| formula | symmetry | functional | net magnetic moment [μB/atom] |
|---|---|---|---|
| Th$_2$AsI$_2$ | R$\bar{3}$m, No. 166 | LDA | 0.00 |